Computed values

Calculations on a surface N atom (bonded to H and Si, and to Sn of the adsorbate; accepting an H bond from N, donating an H bond to N; level with the adsorbate-free surface's top heavy atom) beside the adsorbed product of the step N-H* + Sn(NMe2)4 → N-Sn(NMe2)3* + HNMe2 on NH2/NH-terminated β-Si3N4(0001) with 6.0 NH2 nm⁻² and 6.0 NH nm⁻² (areal coverage of 0.67 per square nanometer) with r2SCAN on r2SCAN+rVV10 geometries (remark: the product may have lower forms) yield a ground-state q_Bader(N) of -1.75 e and a q_Bader(N) with the core hole (hole charge included) of -1.46 e.